Crystal	Symmetry	System	Functional	Remark	Result
rutile tin dioxide	P42/mnm, no. 136	Ga substitutional on Sn (GaSn), net magnetization 1 μB (q = 0), 0 μB (q = -1)	HSE	from an extrapolated curve; such values missed their lab check	Franck–Condon relaxation energy in charge state 0 after a vertical transition from charge state -1 1.08 eV; mean number of phonons emitted (Huang–Rhys factor) on relaxing in charge state 0 from the charge -1 geometry 33
aqueous cleavage of the Si-Si bond of SiH2(NH2)-SiH3 (a cluster model of silicon-rich nitride) by water	-	associative reaction in pure water with 3 more waters included explicitly	LC-ωPBE-D3(BJ)/SMD//B3LYP-D4	this method missed its lab check	Gibbs energy change ΔG for forming the prereaction complex from the separated reactants at 25 °C 13.9 kJ mol⁻¹; free energy of TS1 with respect to the isolated reactants at 25 °C (Si–O formation with 4 H transfers) 65.6 kJ mol⁻¹; free energy of intermediate 1 (adduct) at 25 °C with respect to the separated reactants -10.9 kJ mol⁻¹; ΔG‡ of TS2 (Si–Si scission, 25 °C) measured from the separated reactants 74.1 kJ mol⁻¹; ΔG(separated reactants → Int2) at 25 °C, with the bond cleaved and a new substituent on the central atom 62.2 kJ mol⁻¹; relative free energy of the product complex (PC) at 25 °C, with the sum of the isolated reactants set to zero -99.2 kJ mol⁻¹
amorphous MgAl2O4	-	one Kr atom, at one cell's lowest site, centred 1.63 Å from the nearest atom of the undisturbed glass, closest contact Kr to O 2.63 Å	PBE0-D3(BJ) on r2SCAN+rVV10 geometries	not checked against measurements; a learned potential made the glass; bonds of the glass change	insertion energy (from the gas phase, negative when bound) 2.59 eV
clean (10-10)-oriented AlN surface	-	O atom (bonded to C, and to Al of the surface) of intact adsorbed hexafluoroacetylacetone (enol), coverage 1.08 × 10¹⁴ cm⁻²	r2SCAN ΔSCF on r2SCAN+rVV10 geometries	not checked against measurements; at best metastable, as a reacted form is lower	O 1s CLBE shift referenced to the O bonded to C in the free Hhfac molecule -2.09 eV; initial-state part of the O 1s shift (relative to O bonded to C in gaseous Hhfac) -1.17 eV; screening (final-state) part of the O 1s binding-energy shift vs. O bonded to C in gas-phase hexafluoroacetylacetone -0.92 eV
HCOOH(a) → COOH(a) + H(a) on the Ru(0001) surface with a preadsorbed fluorine density of 11.8 atoms/nm²	-	1.02 nm² surface supercell	harmonic transition-state theory on rev-vdW-DF2	this method missed its lab check on clean surfaces' barriers; any barrier to entering the layer is left out	common logarithm of the reaction probability per surface collision from the gas phase at 300 °C, layer blocking not included -6.2
α-quartz silica	-	C substitutional on O next to a S substitutional on O (CO–SO), charge +1, spin 1/2, about C1 symmetry, nucleus: S with 1 C at 1.76 Å and 2 Si at 2.18 to 2.27 Å, part of the defect, 1.76 Å from the atom with the most spin	HSE	the sign means little, as η is near 1	³³S nuclear quadrupole coupling constant 23.9 MHz; EFG asymmetry parameter η 0.95
In_1 on clean GaN(10-10)	-	-	r2SCAN+rVV10	-	nearest-neighbor N distance at the saddle point of the minimum-barrier hop 2.54 Å; z_TS − z_top(clean) for the lowest-barrier hop 2.04 Å; q_Bader(TS), lowest-barrier hop 0.45 e; absolute Hirshfeld spin moment of the adatom at the saddle point of the easiest hop 0.27 μB
amorphous In-Ga mixed oxide with a molar In-to-Ga ratio of 2:1	-	Ga atom (bonded to 4 O; 3.65 Å from the defect) at an O vacancy (charge 0; the missing O was bonded to 3 In; nearest metals In at 1.7 Å, In at 2.0 Å, In at 2.2 Å, In at 3.2 Å and In at 3.3 Å)	HSE06 on r2SCAN geometries	such values missed their lab check; a learned potential made the glass	NQCC C_Q for Ga-71 10.7 MHz
the aqueous half-reaction [WOF2(OH)(H2O)2] + e⁻ ⇌ [WF2(OH)3(H2O)]⁻	-	-	PBE0-D3(BJ)/SMD//B3LYP-D4 with no outer waters and a literature proton hydration energy	the same calculation in ωB97M-V/SMD missed its lab check; the method's mean absolute error on like measurements is 0.38 V	standard reduction potential vs. SHE -1.17 V
reaction Ni(iPr-dad)2* → Ni(iPr-dad)* + iPr-dad* on Ni/Si-terminated NiSi(111) precovered with 0.6 iPr-dad per nm²	-	1.54 nm² cell, iPr-dad: 1,4-diisopropyl-1,4-diazabutadiene	optB88-vdW//rev-vdW-DF2	the same calculation in rev-vdW-DF2 missed its lab check on clean surfaces' barriers; the layer rearranges into a higher form than its reference, and a lower one may exist; any barrier to entering the layer is left out; DFT didn't follow the whole path	E_TS − E(gas-phase reactant) -0.87 eV
NH2/NH-terminated β-Si3N4(0001) (6.0 NH2/nm², 6.0 NH/nm²)	-	etch step (*N)2(*NH)HfF + HF(g) + H2O(g) → (*N)2HfF2···*NH2 + H2O(g) (HF adding across the Hf-N back bond (to *NH), with H2O as the proton's relay; Hf in place of the reacting Si atom; the site also has a dative bond to *NH), 1.50 nm² supercell	RPBE//r2SCAN+rVV10	not checked against measurements	co-adsorption energy of the two reactant molecules (negative if bound) -0.51 eV
lone Bi adatom on stepped Pd(111) at the B step (triangular microfacet)	-	-	RPBE	the slab's magnetism may be an artefact	adatom energy at the step bottom relative to the terrace -0.698 eV
Mo2C	Pbcn	S trapped at a vacancy of Mo, S next to 4 Mo and 2 C, host C displaced off the lattice sites	r2SCAN+rVV10 on rescaled r2SCAN geometries	not checked against measurements; the lowest interstitial has a host atom off its site, which may take a high barrier to reach; in the undisturbed crystal it would dissolve less, bind to vacancies more strongly and perhaps move faster	binding energy of interstitial sulfur to the vacancy excluding ZPE (positive for attraction) 2.97 eV; trapping energy of interstitial sulfur at the vacancy (positive if trapping is favourable, including r2SCAN zero-point energy) 2.99 eV
ferroelectric orthorhombic hafnium oxide	-	N substitutional on O next to a Ti substitutional on Hf (NO–TiHf), charge 0, spin 1/2, on the O site with 3 Hf at a mean 2.10 Å, about C1 symmetry, nucleus: N with 1 Ti at 1.94 Å and 2 Hf at 2.26 Å, part of the defect and with the most spin	PBEsol on HSE06 geometries	this charge is never the stable one; the electron may be partly the host's own	¹⁴N isotropic hyperfine coupling constant 16.0 MHz; nitrogen-14 anisotropic hyperfine parameter (A∥ − a)/2 32.5 MHz; quadrupolar coupling constant C_Q for nitrogen-14 5.14 MHz; Voronoi spin population of the atom 0.745 electrons
the reaction 2 Ni(CH2CHCH2)Cp(g) + 17/2 [AlH(CH3)2]2(g) → Ni2Al3(s) + 2 Al(CH2CHCH2)(CH3)2(g) + 2 AlCp(g) + 10 Al(CH3)3(g) + 17/2 H2(g)	-	-	optB88-vdW//rev-vdW-DF2	this method missed its lab check, putting depositions too far uphill	reaction energy from total electronic energies 3.32 eV; ΔG at 200 °C with each gas at 1 bar -5.41 eV; ΔG at 300 °C with each gas at 1 bar -7.08 eV; ΔG at 400 °C with each gas at 1 bar -8.75 eV
hexagonal zirconium	P63/mmc, no. 194	C interstitial (C(i)), ground-state configuration, C adjacent to 6 Zr	r²SCAN	-	shortest carbon-zirconium distance 2.27 Å; distance between the C atom and the closest Zr site of the perfect lattice 2.27 Å
free-standing (101) slab of polar orthorhombic (Pca21) Hf0.5Zr0.5O2 with 8 cation layers	-	c as the polar axis, Hf layers alternating with Zr layers, each surface carrying 2 adsorbed H2O per 37 Å²	r2SCAN+rVV10	not checked against measurements; it may have no barrier to the lower form; sensitive to the arrangement of H; only metastable; the k-mesh can miss a band edge	ionization potential (IP) of the negative polar face 5.97 eV; electron affinity E_vac − E_C on the side with negative bound polarization charge 3.07 eV
bare Mo(110)	-	O atom (in Cl3OW; bonded to W, and to Mo of the surface) of reacted WOCl4 (split into Cl3OW (on Mo) and Cl (on Mo)), coverage 0.89 per nm²	PBEsol ΔSCF on r2SCAN+rVV10 geometries	its lab check passed, but had no case like this; other products may be lower	O 1s core-level binding energy relative to E_F (calibrated against one experimental peak) 530.42 eV
amorphous In-Zn mixed oxide with a molar In-to-Zn ratio of 1:5	-	Zn atom (bonded to 4 O; 3.70 Å from the defect) at interstitial H (charge -1; as a hydroxyl; nearest metals Zn at 2.5 Å, Zn at 2.5 Å, Zn at 2.6 Å, Zn at 2.7 Å and In at 2.9 Å)	r²SCAN	not checked against measurements; a learned potential made the glass; it may ionize in a larger cell; metals trap two of the electrons, and in HSE06 such forms are almost never as stable as charge +1; includes a lasting rearrangement of the glass; without the cell's charged background, about 0.2 eV higher per unit of positive charge; with the core hole its sign may differ	Zn 1s binding energy shift in the initial-state approximation, relative to the Zn mean in the pristine film 0.49 eV; initial-state Zn 1s core-level binding energy shift relative to the same atom in the defect-free structure 0.20 eV
SiO2/Si3N4	-	O vacancy (charge 0; 5.2 Å into the amorphous SiO2 from the interface; nearest its centre are Si at 1.3 Å, Si at 1.4 Å and O at 2.2 Å) in a stack	PBEsol on HSE06 geometries	atoms' shifts narrowly missed their lab check; one small model of the interface	defect-induced initial-state Si 2p core-level shift for one atom 1.3 Å from the defect center -0.06 eV; defect-induced initial-state Si 2p core-level shift for one atom 1.4 Å from the defect center -0.12 eV; defect-induced initial-state O 1s core-level shift for one atom 2.2 Å from the defect center 0.13 eV; defect-induced initial-state O 1s core-level shift for one atom 2.3 Å from the defect center 0.05 eV; defect-induced ΔE_B(O 1s) (initial state, averaged over 2 atoms 2.4 Å from the defect center) 0.09 eV; defect-induced initial-state O 1s core-level shift for one atom 2.6 Å from the defect center 0.03 eV
wurtzite beryllium oxide	-	F substitutional on O next to a H interstitial (F(O)–H(i)), charge 0, Cs symmetry, local vibrational mode: the 2nd highest of 3, a bend or wag of H across its bonds to Be and Be	r²SCAN	-	ν_harm 1396 cm⁻¹
the reaction Ir(CO)2* → Ir(CO)* + CO* on Si-terminated IrSi(011) (axes b < a < c) precovered with 15.3 Si per nm²	-	1.57 nm² cell	RPBE//rev-vdW-DF2	the surface itself rearranges; the layer rearranges into a lower form than its reference; an adsorbed state may be short-lived; the barrier may be too high, as the path starts above the reactants' lowest state; the layer is metastable	barrier height from the adsorbed reactant to the transition state 0.99 eV; E_a,rev (from separately adsorbed products) 0.26 eV
germanium	-	Bi on a lattice site next to C on a lattice site (BiGe–CGe), net magnetization 1 μB (q = 0), 0 μB (q = -1)	HSE	such energies were too low in their lab check	vertical photoionisation energy for electron release from charge state -1 0.27 eV; vertical emission energy for radiative hole capture at charge state -1 0.52 eV; vertical hole photoionization energy of the defect in charge state 0 0.78 eV
bare bixbyite Y2O3(111)	-	top Y atom (originally bonded to 5 O) carrying 3 Cl and 2 THF (the surface has 3 H on its O atoms), 1.94 nm² cell	r2SCAN+rVV10	a state may be metastable	net Bader charge on the Y atom 2.23 e; overall QTAIM (Bader) charge of the ligands -2.44 e; distance the Y atom is displaced outwards 1.01 Å; smallest bond length linking the yttrium atom to the surface 2.17 Å; no. of Y-surface bonds left 3
gas-phase silylation Ni(tmeda)Cl2 + SiHCl3 → Ni(SiCl3)(tmeda)Cl + HCl	-	tmeda: tetramethylethylenediamine	ωB97M-V//ωB97X-D3(BJ)	not checked against measurements; a ground state's spin is unsure	ΔH_r(T = 298 K) 91.0 kJ mol⁻¹; Gibbs free energy change for the reaction at 100 °C and 1 bar 101.2 kJ mol⁻¹; Gibbs free energy change for the reaction at 200 °C and 1 bar 104.9 kJ mol⁻¹; Gibbs free energy change for the reaction at 300 °C and 1 bar 108.6 kJ mol⁻¹; Gibbs free energy change for the reaction at 400 °C and 1 bar 112.4 kJ mol⁻¹
amorphous Al2O3 bearing 7.2 OH groups per square nanometer	-	O atom (bonded to P, and to Al of the surface) of intact adsorbed BuPO3H2, coverage 0.45 × 10¹⁴ cm⁻²	PBEsol ΔSCF on r2SCAN+rVV10 geometries	its lab check passed, but had no case like this; one small patch, and a learned potential made the glass; the surface is metastable, as it has a lower form	E_B(O 1s) (adsorbate-free surface E_vac = 0, calibrated to one experimental line) 537.33 eV; O 1s binding energy shift relative to the substrate peak 1.29 eV
vacancy of B beside O on N's site in free-standing monolayer h-BN	-	-	rev-vdW-DF2	not checked against measurements	E_bind (neutral pair from neutral constituents, positive means attraction) 6.06 eV
bare C54-TiSi2(001)	-	surface Si atom (bonded to Si and 4 Ti, and to Zr of the adsorbate; 0.3 Å below the adsorbate-free surface's top heavy atom) beside intact adsorbed Zr(NMe2)4, coverage 0.64 per nm²	r2SCAN+rVV10	the thin slab distorts; the surface is metastable, as it has a lower form; a bond of the surface opens	interatomic distance between bonded Si atoms 2.38 Å; shortest Si–Ti bond length 2.43 Å; longest Si–Ti bond 2.69 Å; Si–Zr(ads) bond length 2.69 Å
reaction Cu(P(CH3)3)(Cp)* → Cu(Cp)* + P(CH3)3* on Al-terminated θ-CuAl2(001) precovered with 16.4 H per nm²	-	1.83 nm² surface supercell	rev-vdW-DF2	the surface itself rearranges; the layer rearranges into a higher form than its reference, and a lower one may exist; may include a further rebuilding of the surface	TS Cu···P distance (bond cleavage) 3.09 Å; imaginary frequency of the transition state (magnitude, rigid slab) 29 cm⁻¹; total net Bader charge of the adsorbed species in the TS geometry -0.97 e; ZPVE correction to the forward barrier height -0.02 eV
sixth transition state in the aqueous cleavage of the Si-O bond of Si(NH2)2(OH)-OSiH3 (a cluster model of silicon oxynitride) by H3PO4 with H3O⁺	-	3 further explicit waters, etchant at 1 mol/L, its parts already together, associative path; at this point: H transfer	ωB97M-V/SMD//B3LYP-D4	-	Si-O WBO (bond to leaving group) 0.57; central Si atomic charge (IAO) 1.79 e; IAO charge q(O) of the leaving atom -1.01 e
first intermediate in the cleavage of the Ga–P bond of the GaP cluster model GaCl2(H2O)-PH2 by HCl in aqueous solution	-	3 further explicit waters, etchant at 1 mol/L, its parts already together, a path on which the metal first binds the new group; at this point: with the bond whole and no new group other than water on the metal	ωB97M-V/SMD//B3LYP-D4	-	Ga-P WBO (bond to leaving group) 0.59
lone Zn adatom at a step of Rh(100) whose edge runs along a close-packed row	-	-	transition-state theory on RPBE with PBEsol's prefactor	the same calculation in r2SCAN+rVV10 missed its lab check on barriers	per-path rate constant for interlayer hopping down the step at 25 °C 35 s⁻¹; per-path rate constant for interlayer hopping down the step at 100 °C 6100 s⁻¹; per-path rate constant for interlayer hopping down the step at 250 °C 2.2e+06 s⁻¹; per-path rate constant for interlayer hopping down the step at 400 °C 5.6e+07 s⁻¹